{"compound": "TiCu3S4", "space_group": "P-43m", "method": "DFT (PBEsol)", "G_Hill [GPa]": 18.78, "Hill-averaged Young's modulus [GPa]": 48.45, "C11 [GPa]": 85.56, "C12 [GPa]": 14.90, "C44 [GPa]": 11.95, "Poisson's ratio (Hill)": 0.290}
{"compound": "LiMnBr4", "space_group": "I-4, No. 82", "method": "AM05", "electron effective mass m* [m_e]": 1.81}
{"compound": "RbIF2", "space_group": "P63/mmc, No. 194", "system": "at the lattice parameters of CsIF2", "method": "HSE06 hybrid DFT", "lowest optical phonon frequency at Γ (imaginary shown as negative) [1/cm]": 10.60}
{"compound": "RbTlTeSe4", "space_group": "Cm, No. 8", "method": "r²SCAN+SOC", "remark": "doubtful: it includes the strain energy of another functional's geometry", "enthalpy of formation [eV atom⁻¹]": -0.47}
{"compound": "K2TlTaSe4", "space_group": "I-42m, No. 121", "system": "-1.2% (001) biaxial strain", "method": "r2SCAN meta-GGA", "remark": "without LO-TO splitting", "highest phonon wavenumber at q = 0 (without LO–TO splitting) [1/cm]": 272}
{"compound": "Y4Zr3ScP4", "space_group": "C2/m, No. 12", "method": "MACE-MPA-0 (machine-learned potential)", "enthalpy of formation [eV atom⁻¹]": -1.08}
{"compound": "Sr2HfZrO6", "space_group": "I4/m, No. 87", "method": "WC", "remark": "doubtful", "orientationally averaged effective hole mass (harmonic average) [m_e]": 2.514}
{"compound": "NiAlP", "space_group": "F-43m, No. 216", "method": "SG4", "C44 [GPa]": 77.57, "Poisson's ratio (Hill)": 0.351, "isotropic aggregate V_P [km/s]": 6.690, "polycrystalline transverse sound velocity [km/s]": 3.203, "Θ_D (elastic) [K]": 453.0}